Calculated properties

Sc₄InN₅ in #87 / PET-OMAD-S (machine-learned potential) (remark: without LO-TO splitting) / highest-frequency Γ mode without LO–TO splitting 550 cm-1
Fe₃PtNi₂ in #12 / MACE-MPA-0 (machine-learned potential) (remark: without LO-TO splitting) / highest-frequency Γ mode without LO–TO splitting 235 cm-1